Computed values

rhombohedral MoTi3Se6 (R-3, #148), using the Zr3MoSe6 cell parameters | HSE06 (remark: doubtful) | largest on-site spin moment 2.257 μB
La2Y3PdPt (P-1), +0.75% biaxial strain in the (001) plane | PBEsol | atomic volume 27.2 Å^3/atom
monoclinic PtNiK4Se4 (Cm, #8) | GW (G0W0 from r2SCAN) | computed direct band gap 1.966 eV
trigonal MoWNb (P3m1, #156), pressurized to 16 GPa | r²SCAN | N(E) within ~0.2 eV of EF 0.443 states/eV per atom | average Fermi velocity 8.640 10⁵ m/s | relative enthalpy ΔH vs. the C2/m polymorph -5.79 meV per atom